Calculated properties

HSE run on CdBe3S4 in #160, at 0.5 GPa finished: calculated lowest direct band-gap energy E_dir = 3.063 eV